{"compound": "cubic ZnS(110)/tetragonal CuAlSe2(110) stack", "method": "r²SCAN+rVV10", "work of separation [J/m²]": 1.24, "shortest distance across [Å]": 2.25, "interface dipole [eV]": -0.268}
{"compound": "orthorhombic YGe3(010)/c-BN(100) stack", "method": "r²SCAN+rVV10", "remark": "this method failed a lab check: work of separation", "work of separation [J/m²]": 2.85}
{"compound": "bcc Nb(111)/rhombohedral RbYS2(0001) stack", "method": "r²SCAN+rVV10", "remark": "this method failed a lab check: work of separation", "work of separation [J/m²]": 0.272}
{"compound": "cubic Fe(110)/rhombohedral B6P(0001) stack, fit 3", "method": "r²SCAN+rVV10", "remark": "this method failed a lab check: work of separation", "work of separation [J/m²]": 4.21}
{"compound": "rock-salt KF(100)/cubic NaCl(100) stack", "method": "r²SCAN+rVV10", "work of separation [J/m²]": 0.195, "shortest distance across [Å]": 2.33, "interface dipole [eV]": -0.846}
{"compound": "cubic NaBr(100)/monoclinic Li3TaO4(001) stack", "method": "r²SCAN+rVV10", "work of separation [J/m²]": 0.516, "shortest distance across [Å]": 2.38, "interface dipole [eV]": 0.218}
{"compound": "δ-Ni2Si(100)/hexagonal Zn(0001) stack", "method": "r²SCAN+rVV10", "work of separation [J/m²]": 2.60, "shortest distance across [Å]": 2.35, "contact potential [eV]": 0.404}
{"compound": "P63/mcm Y5Si3(0001) on Cmcm CrB(111)", "method": "r²SCAN+rVV10", "work of separation [J/m²]": 3.15, "shortest distance across [Å]": 2.03, "contact potential [eV]": -1.63}
{"compound": "tetragonal BaTiO3(110)/tetragonal Ba3In2O6(001) stack", "method": "r²SCAN+rVV10", "work of separation [J/m²]": 0.819, "shortest distance across [Å]": 2.50, "interface dipole [eV]": 0.873}
{"compound": "tetragonal InGaAs2(100) [zincblende (110)]/orthorhombic PbZrO3(100) stack, fit 3", "method": "r²SCAN+rVV10", "work of separation [J/m²]": 0.684, "shortest distance across [Å]": 1.93, "interface dipole [eV]": 0.835}
{"compound": "Fm-3m KBr(100) on P4/nmm PrOI(001)", "method": "r²SCAN+rVV10", "work of separation [J/m²]": 0.160, "shortest distance across [Å]": 3.83, "interface dipole [eV]": -0.00631}
{"compound": "hexagonal Co(10-10)/cubic FeCo(110) stack", "method": "r²SCAN+rVV10", "work of separation [J/m²]": 4.66, "shortest distance across [Å]": 2.26, "contact potential [eV]": -0.157}
{"compound": "hexagonal MgB2(0001)/tetragonal W5Si3(101) stack, fit 2", "method": "r²SCAN+rVV10", "work of separation [J/m²]": 4.41, "shortest distance across [Å]": 2.05, "contact potential [eV]": 0.879}
{"compound": "scheelite-type SrZnF4(001)/tetragonal Ba2OTe(001) stack", "method": "r²SCAN+rVV10", "work of separation [J/m²]": 0.475, "shortest distance across [Å]": 2.66, "interface dipole [eV]": -0.0356}
{"compound": "cubic KCl(100)/scheelite-type HfGeO4(001) stack", "method": "r²SCAN+rVV10", "work of separation [J/m²]": 0.281, "shortest distance across [Å]": 2.75, "interface dipole [eV]": -1.01}
{"compound": "cubic BaF2(110)/orthorhombic BaCeO3(001) stack", "method": "r²SCAN+rVV10", "work of separation [J/m²]": 0.816, "shortest distance across [Å]": 2.41, "interface dipole [eV]": 0.105}
{"compound": "rutile RuO2(110)/CrB-type NiB(010) stack", "method": "r²SCAN+rVV10", "work of separation [J/m²]": 1.77, "shortest distance across [Å]": 1.41, "contact potential [eV]": 0.335}
{"compound": "B2 TbMg(110)/cubic CoSi2(110) stack", "method": "r²SCAN+rVV10", "work of separation [J/m²]": 3.85, "shortest distance across [Å]": 2.67, "contact potential [eV]": -1.30}
{"compound": "rhombohedral PdCoO2(0001)/tetragonal Ta5Ge3(101) stack", "method": "r²SCAN+rVV10", "work of separation [J/m²]": 5.14, "shortest distance across [Å]": 2.42, "contact potential [eV]": 0.116}
{"compound": "hexagonal Dy(0001)/orthorhombic TiSi(001) stack", "method": "r²SCAN+rVV10", "work of separation [J/m²]": 3.11, "shortest distance across [Å]": 2.87, "contact potential [eV]": -0.691}
{"compound": "trigonal TiS2(0001)/rhombohedral InF3(11-20) stack, fit 3", "method": "r²SCAN+rVV10", "work of separation [J/m²]": 0.192, "shortest distance across [Å]": 2.85, "interface dipole [eV]": -0.297}
{"compound": "bcc Ta(110)/cubic ZrN(100) stack, fit 2", "method": "r²SCAN+rVV10", "work of separation [J/m²]": 3.21, "shortest distance across [Å]": 2.25, "contact potential [eV]": 2.85}
{"compound": "hexagonal BN(0001)/cubic CdTe(110) stack", "method": "r²SCAN+rVV10", "work of separation [J/m²]": 0.209, "shortest distance across [Å]": 3.57, "interface dipole [eV]": -0.163}
{"compound": "orthorhombic AlInN2(010) [wurtzite (10-10)]/rhombohedral Ga2O3(01-12) stack", "method": "r²SCAN+rVV10", "work of separation [J/m²]": 1.48, "shortest distance across [Å]": 1.96, "interface dipole [eV]": -0.403}